Simulation summary

formula  space group  method  absolute value of the spin moment μS at the Yb site (SOC included) [Bohr magnetons]  total spin moment M_spin with spin–orbit coupling (SOC) [μB per formula unit]
Na2Yb(CO3)2F  C2/c  r²SCAN  0.85  0.92